With DFT-r2SCAN, we obtain for an isolated [100] wire in vacuum, 1.05 nm in diameter, of Al-Hf compound Al3Hf in No. 139 (D022 structure, 20 atoms per repeat, as Al15Hf5) a broken-bond fraction of the ideal bulk-truncated structure (bulk bonds ≤ 3.33 Å) of 28 % and a fraction of undercoordinated atoms in the ideal bulk-cut structure of 70 %.

Calculations on a free-standing 0.63 nm diameter [100] nanowire of Cu3Al in Pmmn (with the a axis shorter than b, 11 atoms per repeat, as Al3Cu8) with DFT-r2SCAN yield a broken-bond fraction of the ideal bulk-truncated structure (bulk bonds ≤ 3.08 Å) of 39 % and a fraction of undercoordinated atoms in the ideal bulk-cut structure of 100 %.